Task: estimate the WC result for TiRu2 (Cmmm).
Answer: density of states within about 0.2 eV of the Fermi energy 1.164 states/eV per atom

Task: estimate the TM result for Hf4ScTi (Amm2) (+1.2% biaxial strain parallel to (100)).
Answer: density of states within about 0.2 eV of the Fermi energy 0.734 states/eV per atom, strain energy per atom 3.565 meV atom⁻¹ and average in-plane stress (σ_xx + σ_yy)/2 (tensile > 0) 2.406 GPa